Simulation summary

r2SCAN+SOC run on ordered Zr2In0.5Ga0.5 [C2/m] finished: heat of formation = -0.36 eV per atom
HSEsol run on Pt3Au6ZnHg2 [Cmm2], (100) plane strained biaxially by -2% (remark: doubtful) finished: E(ε) − E(0) = 5.626 meV atom⁻¹
HSE06 hybrid DFT run on Ti2InSb3 [P-4m2] finished: calculated VBM–CBM gap = 0.00 eV
r2SCAN meta-GGA run on LaAlSe2 [Pmn2_1] finished: frequency of the lowest Γ-point optical mode (negative values denote imaginary frequencies) = 57.32 cm-1
DFT (PBEsol) run on In2ScAl2N5 [R3m], constrained to the In2GaAl2N5 lattice finished: calculated lowest direct band-gap energy E_dir = 1.224 eV
r2SCAN meta-GGA run on BeCdZn2S4 [Amm2] finished: heat of formation = -0.93 eV per atom
bond-order (force field) run on CdSe [P42/mnm], +1.2% shear strain between [110] and [001] finished: E(ε) − E(0) = 0.202 meV atom⁻¹, shear stress τ = 0.184 GPa
r2SCAN meta-GGA run on gold [Fm-3m], +3% biaxial (111) strain at constant perpendicular cell length finished: bulk resistivity at room temperature = 4.8 μΩ-cm [expt.: unstrained Au (fcc, Fm-3m): resistivity 2.3 μΩ cm (293 K)]